Calculated properties

Na3VBr6 (space group C2), neutral vacancy on the Br sublattice (v(Br)) (site 2 of 3), 30 atoms per supercell by HSEsol => computed HOMO-LUMO gap 0.703 eV, net spin magnetization integrated over the cell 7 Bohr magnetons, maximum local spin moment 2.618 Bohr magnetons